First-principles data

- Cu₀.₄₆₇Pd₀.₅₃₃RhO₂ [R3̄m, #166], randomly mixed alloy: DFT-r2SCAN average nearest-neighbor distance d(Cu–O) 1.86 Å, average nearest-neighbor distance d(Pd–O) 1.98 Å
- wurtzite GaN [P63mc], Mg on Ga's site next to interstitial Li: DFT-HSE06 total magnetic moment in charge state 0 0 μ_B
- PRuS [P2₁/c, #14], sulfur monovacancy (VS): r2SCAN with HSE06 band edges (2+/+) charge transition level above the VBM 0.42 eV, (2+/+) charge transition level below the CBM 0.82 eV, (+/0) charge transition level above the VBM 0.69 eV, (+/0) charge transition level below the CBM 0.54 eV, (0/-) charge transition level above the VBM 0.95 eV, (0/-) charge transition level below the CBM 0.29 eV
- Si, (100) facet, top layer Si, then Si: DFT-r2SCAN lowest empty surface level below the bottom of the conduction band 0.50 eV, mean in-plane tensile surface stress 0.5 N/m
- BeCu₂GeS₄ [I4̄2m, #121], neutral copper monovacancy (VCu), Cu-rich: DFT-r2SCAN defect formation energy (no ionic relaxation) 0.67 eV
- Ca₂Ni₇ [R3̄m, #166], (101̄1) facet, top layer Ni, then Ca, Ni and Ca and, on the other side, top layer Ca, then Ni, Ca and Ni: DFT-r2SCAN mean surface excess energy per unit area 1.55 J/m^2, half the trace of the mean surface stress tensor (tensile positive) 1.9 N/m
- Ba₂O₈Sn₃ [C2/m, #12], potassium dopant on a barium site (KBa): r2SCAN with HSE06 band edges emission FWHM at 300 K for electron capture in charge state 0 0.67 eV
- monoclinic HfO₂ [P2₁/c, #14], aluminum–aluminum complex (AlHf–AlHf): DFT-r2SCAN (0/2-) charge transition level above the VBM 0.94 eV
- In₂Te₅(I) [Cc, #9], (010) facet, top layer Te, then Te and Te, from the bulk band edges: DFT-HSE06 ionization energy 5.44 eV
- Sr(NO₂)₂·H₂O [P2₁, #4], (100) facet, top layer 2 O (out of O₂H), then 2 N (out of N₂O), O (out of N₂O), N, H (out of O₂H) and 2 O, from the bulk band edges: DFT-HSE06 ionization energy 8.24 eV
- hexagonal Li3P [P63/mmc], Ge on P's site, in the growth that favours it most: r2SCAN with HSE06 band edges formation energy at the VBM for charge state +1 0.57 eV, formation energy at the VBM for charge state 0 0.85 eV, formation energy at the VBM for charge state -1 1.69 eV
- AgPt₅Si [P4/mmm, #123], (100) facet, top layer a half layer of Pt₂Ag, then Pt₃Si: DFT-r2SCAN mean in-plane tensile surface stress 2.1 N/m
- Si₃Sr₅ [I4/mcm, #140], (101) facet, top layer Sr, then Sr and Si: DFT-r2SCAN WF 2.15 eV
- CrMoO₆Ti [P4₂nm, #102], (110) facet, top layer 3 O, then Cr₂Ti₂Mo₂O₆: r2SCAN+U occupied surface-state energy referenced to the valence band top 0.38 eV, mean in-plane tensile surface stress 1.1 N/m
- monoclinic P₂Zn, oxygen dopant on a phosphorus site (OP), site 4e at 0.08 0.74 0.89: DFT-HSE06 zero-phonon line energy E_ZPL for capture of a hole by the defect with charge -1 0.97 eV, relaxation energy for hole capture in charge state -1 0.38 eV, average phonon energy for hole capture in charge state -1 22 meV, lower bound on the Huang–Rhys factor S for hole capture in charge state -1 16.9, classical NMP hole-capture barrier (initial charge state -1) 0.23 eV, Eem (radiative h⁺ capture, initial charge -1) 0.59 eV
- CrF₇Pb₂ [P2₁/c, #14], (011) facet, top layer F, then F, F, Cr, F, Pb and F: r2SCAN+U calculated E_gap at the surface 2.90 eV
- LiSTl [P4/nmm, #129], lithium monovacancy (VLi), in the growth that favours it most: r2SCAN+rVV10 with HSE06 band edges E_form (EF at midgap) 0.27 eV
- Ga₄GeSb₂Te [I4̄2m, #121], (001) facet, top layer a half layer of Ga, then GeTe, from the bulk band edges: r2SCAN+rVV10 ionization energy 4.56 eV
- B₆BaLi₃NaO₁₂ [R3̄, #148], (101̄1) facet, top layer O, then Li, B, O, O and 2 O: DFT-r2SCAN occupied surface-state energy referenced to the valence band top 1.14 eV, lowest empty surface level below the bottom of the conduction band 0.86 eV, mean in-plane tensile surface stress 0.5 N/m
- D022 Ni₃Ta [I4/mmm, #139], neutral tantalum monovacancy (VTa), Ta-rich: DFT-r2SCAN formation enthalpy 3.86 eV
- LaMg₃Rh [P2₁/m, #11], (001) facet, top layer Mg, then 2 Mg: DFT-r2SCAN mean in-plane tensile surface stress -0.4 N/m
- Ba₂O₆VZr [I4/mmm, #139], (110) facet, top layer Ba₂O₂, then ZrVO₄, from the bulk band edges: DFT-HSE06 ionization energy 3.24 eV
- Br₆CaRb₄ [R3̄c, #167], (101̄1) facet, top layer Br, then a half layer of Rb and Rb: r2SCAN+rVV10 mean surface excess energy per unit area 0.31 J/m^2, occupied surface-state energy referenced to the valence band top 0.16 eV, half the trace of the mean surface stress tensor (tensile positive) -0.1 N/m
- AlCuSe₄Sn [I4̄, #82], nitrogen dopant on a selenium site (NSe): DFT-HSE06 (remark: further charges may be stable) (0/-) charge transition level above the VBM 0.62 eV, (0/-) charge transition level below the CBM 0.97 eV